r2SCAN predicts that the (001) surface of monoclinic Mn1 V10 [C2/m, No. 12] (4.9 Å film) (remark: doubtful) has an E$_{vac}$ − E$_{F}$ of 3.8 eV.

r2SCAN predicts that the (110) surface of monoclinic Ir1 La3 Pt1 [C2/m, No. 12] (8.2 Å film) has an E$_{vac}$ − E$_{F}$ of 2.8 eV.